First-principles data

r2SCAN+rVV10 run on SrSn3Te4 (Cmmm, No. 65) finished: average partial charge on strontium by Bader partitioning = 1.44 e, average partial charge on tin by Bader partitioning = 0.73 e, average partial charge on tellurium by Bader partitioning = -0.91 e
r2SCAN+rVV10 run on 1T-hafnium diselenide (P-3m1, No. 164) finished: average partial charge on hafnium by Bader partitioning = 2.09 e, average partial charge on selenium by Bader partitioning = -1.04 e